Computed values

Formula & Space group & System & Method & Remark & E$_{vac}$ − E$_F$ [eV] & experimental value \\
\hline
Zr2IrZn & P21/m & (010) surface, 4.3 Å film & SG4 & - & 3.93 & - \\
Mg$_2$Zn$_3$Ga$_4$(110) surface & Fmmm & film thickness 4.4 Å & PBEsol & doubtful: the cells may differ in a second way, such as a distortion that only some of them made, so their differences needn't come from the stated change & 4.14 & - \\
NiAg$_2$Al$_5$(11-20) surface & R3m & film thickness 4.3 Å & LDA & doubtful: the cells may differ in a second way, such as a distortion that only some of them made, so their differences needn't come from the stated change & 4.37 & - \\
β-bismuth ferrite(100) surface & Pnma & film thickness 11.1 Å & PBEsol & not the ground state; doubtful & 4.45 & BiFeO3 (R3c): work function = 4.8 eV \\
SrAu$_6$Si(11-20) surface & R-3m & film thickness 10.1 Å & r²SCAN & - & 4.66 & - \\
IrRh$_2$Pt(110) surface & P4/mmm & film thickness 3.8 Å & r²SCAN & - & 5.57 & - \\
Ba$_3$Pd$_4$Zn$_4$(100) surface & I-43m & film thickness 7.9 Å & PBEsol & - & 3.79 & - \\
SrAu2Al2 & P4/nmm & (100) surface, 4.4 Å film & N12 & - & 3.02 & - \\
MgSc2Ir & - & (110) film, about 9 Å thick (on the ordered crystal's own axes), with Co for the outermost Ir & mBEEF & - & 3.59 & - \\
MoCo2Pt & - & (100) film, about 7 Å thick, with Rh for the outermost Co & r²SCAN & doubtful & 5.01 & - \\
monoclinic Zr2SSeTe2 & Pm & sheet, layer count 4 & optB86b-vdW & - & 5.02 & - \\
Pd$_8$Cu$_2$In(001) surface & C2/m & film thickness 11.8 Å & HSE06 & - & 4.73 & - \\
BaPd$_2$Al$_5$(010) surface & Immm & film thickness 14.6 Å & r2SCAN+SOC & - & 3.39 & - \\
Mn$_3$Co(110) surface & Fm-3m & film thickness 7.9 Å & HSE06 & - & 3.85 & - \\
hexagonal zirconium monoxide(10-11) surface & P-62m & film thickness 7.8 Å & HSE12 & - & 3.10 & - \\
CrIr(100) surface & Cmmm & film thickness 11.4 Å & PBEsol & - & 4.76 & - \\
ScZn$_2$(10-10) surface & P6$_3$/mmc & film thickness 13.5 Å & HSE06 & - & 3.38 & - \\
PtGaAl$_4$(110) surface & I4$_1$/amd & film thickness 6.3 Å & PBEsol & - & 4.64 & - \\
Sc$_5$S$_2$(100) surface & C2/c & film thickness 14.5 Å & PBEsol & - & 3.46 & - \\
TiIrAl$_2$(100) surface & I-4m2 & film thickness 11.7 Å & PBEsol & - & 4.41 & - \\
ScTi3In3 & P63/m & (10-11) surface, 7.8 Å film & r2SCAN+D3(BJ)-ATM & - & 3.95 & - \\
InSb (indium antimonide) & - & (110) surface slab, thickness ~8 Å, N replacing the outermost Sb atoms & HISS & doubtful: this k-mesh is coarse for a metal & 4.41 & - \\
Sn2AsTe & R3m & (11-20) surface, 4.1 Å film & HSE06 & - & 4.75 & - \\
Ca$_5$RhPd$_4$(101) surface & P4/mmm & film thickness 10.3 Å & PBEsol & - & 2.86 & - \\
Sr$_2$SnSb$_2$(100) surface & P4/mbm & film thickness 16.4 Å & LDA & doubtful & 3.29 & - \\
Y4SnC2Bi & P-6m2 & (11-20) surface, 9.0 Å film & PBEsol & - & 2.80 & - \\
MoNi2Zn & - & (110) film, about 7 Å thick, with Cr for the outermost Mo & LDA & - & 4.45 & - \\
Hf$_5$Zn(010) surface & Cmmm & film thickness 6.5 Å & PBEsol & - & 3.99 & - \\
Ta$_2$CSb$_2$ & R-3m & nanosheet, 3 ML & MS-B86bl & doubtful & 4.35 & - \\
Ni3B & I-4 & (100) surface, 8.3 Å film & HSE06 & - & 4.78 & - \\
MgSc$_2$O(11-20) surface & R3m & film thickness 4.8 Å & HSE06 & - & 3.22 & - \\
Y6Zn5Al & Cmmm & (010) surface, 22.5 Å film & HSE06 & - & 3.54 & - \\